First-principles data

1. CsScTe$_2$ (P6$_3$/mmc, no. 194): DFT (LDA) volume per atom 33.0 Å³ per atom
2. Ba$_2$Cd$_3$AgGe$_4$ (C222, no. 21): PET-MAD-S 1.6 (machine-learned potential) G$_{VRH}$ 29.41 GPa, E$_{VRH}$ 74.09 GPa, ν$_H$ 0.259, polycrystalline longitudinal sound velocity 3.626 km/s, S-wave velocity of the polycrystalline material 2.067 km/s, Θ$_D$ (elastic) 235.9 K
3. Y2H2SeS3 (Pm), +1.5% uniaxial strain along [010]: vdW-DF3-opt1 strain energy E$_s$ 1.033 meV per atom, applied uniaxial stress (σ > 0 for tension) 1.079 GPa
4. MoSi2-type Ti2Pd (I4/mmm), +1.5% biaxial strain in the (110) plane: hybrid DFT (HSE06) computed bandgap 0.00 eV